{"formula": "wurtzite GaN with Sc on 25% of the cation sites", "case": "(0001) film at +3% biaxial strain, one quasi-random Ga36Sc12N48 cell, lowest unconstrained path found for polarization reversal in 48 formula units", "xc": "HSE06 on r2SCAN+rVV10 geometries", "computed band gap (at the transition state) [eV]": 3.0}
{"formula": "h-BN-like AlN with 8.33% Ga substitution on the cation sublattice, layers constrained to be planar", "case": "zero stress, one Al44Ga4N48 special quasirandom structure (SQS)", "xc": "r2SCAN+rVV10", "lattice constant a [Å]": 3.291, "lattice constant c [Å]": 4.176}
{"formula": "gas-phase reaction Ta(iPr)F4 → TaHF4 + propene", "xc": "r2SCAN-D4//PBE0-D3(BJ)", "remark": "not checked against measurements; the saddle lies below the separated products", "activation enthalpy at 298 K (one step) [kJ/mol]": 132.6}
{"formula": "freestanding Hf0.5Zr0.5O2 membrane with (-111) faces and 5 cation layers, derived from the monoclinic P21/c polymorph", "case": "ordering: alternating Hf/Zr planes, surface substitution: O → 2 Cl, substitutions per face per cell: 1, cell area: 44 Å²", "xc": "PBEsol on r2SCAN+rVV10 geometries", "remark": "not checked against measurements", "surface energy (mean of both faces, relative to the crystal and free HCl and H2O at 0 K) [J/m2]": 0.4, "energy relative to the bulk monoclinic (P21/c) phase and free HCl and H2O at 0 K [meV per cation]": 118.6, "energy change from the bare film (per O replaced by 2 Cl, taking up HCl and giving off H2O, negative if favorable) [eV]": -1.906, "magnitude of the difference between its faces' vacuum levels [eV]": 0.02}
{"formula": "Si (001) (2×1 phase, H-capped elsewhere)", "case": "band of the symmetric Ge-H stretch of GeH3 bonded to Si (2 modes per cell) at the reacting site after the step Ge2H6(g) → GeH3* + GeH3* (at the two atoms of one dimer (bare Si and bare Si)), 2.4 nm² supercell", "xc": "DFT-PBEsol", "remark": "the product may have lower forms", "harmonic wavenumber (intensity-weighted mean) [cm-1]": 2057}
{"formula": "Σ17(334) symmetric grain boundary with a [1-10] tilt axis in FCC Ag", "xc": "LAK + Landauer transport", "remark": "the same calculation in r2SCAN missed its lab check; a lower structure may exist; may depend on the cell's size; the boundary changed form in its last relaxation", "specific resistance [fΩ m²]": 0.0983, "mean electron reflection probability [%]": 7.85, "Landauer conductance per area [×10¹⁵ S/m²]": 0.7992}
{"formula": "Si-terminated bare CoSi2(111) surface (outermost trilayer Si-Co-Si)", "case": "O atom (bonded to 3 Si of the surface) of reacted O3 (split into 2 × O (on Si) and O (on Co and Si)), coverage = 0.91/nm2", "xc": "r2SCAN+rVV10", "remark": "other products may be lower", "shortest bond length O-Si (to the surface) [Å]": 1.77, "longest bond length O-Si (to the surface) [Å]": 1.81, "height above the adsorbate-free surface's top heavy atom [Å]": -1.4}
{"formula": "neon–titanium neutral-atom pair in isolation", "case": "minimum-energy electronic state among those found", "xc": "scalar-relativistic r2SCAN", "highest occupied orbital energy (2.6 Å apart) [eV]": -2.71, "highest occupied orbital energy (2.8 Å apart) [eV]": -2.74}
{"formula": "amorphous gallium-zinc oxide (1:1 Ga:Zn)", "case": "O atom (bonded to 2 Ga and 1 Zn at 1.89 to 1.95 Å), defect-free, melt-quenched sample 2", "xc": "HSE06 on r2SCAN geometries", "remark": "such values missed their lab check; a learned potential made the glass", "quadrupole coupling C_Q of ¹⁷O [MHz]": 3.85}
{"formula": "(101) surface of α-cristobalite SiO2 with a single-silanol density of 4.9 nm⁻²", "case": "C atom (in C2H6Si; bonded to 3 H and Si; one of 2 alike) of the adsorbed product of the step O-SiMe2(NMe2)* + H → O-SiMe2* + HNMe2 (earlier: SiMe2(NMe2)2 binds at O-H and loses NMe2 as HNMe2), coverage = 0.61/nm2", "xc": "PBEsol ΔSCF on r2SCAN+rVV10 geometries", "remark": "not checked against measurements; the product may have lower forms", "core-level C 1s binding-energy shift (relative to C bonded to 3 H and Si in gaseous SiMe2(NMe2)2) [eV]": 0.42}
{"formula": "orthorhombic titanium disilicide", "sg": "Fddd", "case": "C54 structure, axes b < a < c, in biaxial tension in (010), equal strains in the plane, free along its normal", "xc": "DFT (r2SCAN)", "remark": "past the first instability in r2SCAN", "strain normal to the plane (at 10% biaxial strain) [%]": -2.8, "strain normal to the plane (at 12% biaxial strain) [%]": -3.2, "strain normal to the plane (at 14% biaxial strain) [%]": -3.4, "strain normal to the plane (at 16% biaxial strain) [%]": -3.7, "strain normal to the plane (at 18% biaxial strain) [%]": -3.9, "strain normal to the plane (at 20% biaxial strain) [%]": -4.1}
{"formula": "disordered RuO2 layer on Ru(0001), with 3.8 OH per nm² (a model of ruthenium's native oxide)", "case": "reaction Ru(tmm)(CO)3 → Ru(tmm)(CO)2* + CO (Ru(tmm)(CO)3 = tricarbonyl(trimethylenemethane)ruthenium) at a full inhibitor layer of butanethiol (bound by BuSH + OH* → C4H9S* + H2O; 3.8 per nm²), less one molecule per cell,, 1.57 nm² cell", "xc": "r2SCAN+rVV10", "remark": "a spectator ligand has slipped on or left its metal; an unconfirmed saddle; one patch of a glass that a learned potential made; the reference layer relaxed to a lower form", "Bader charge of the reacting O atom at the transition state [e]": -1.13, "Bader charge of the reacting Ru atom at the transition state [e]": 0.97, "Bader charge of the reacting C atom at the transition state [e]": 0.92}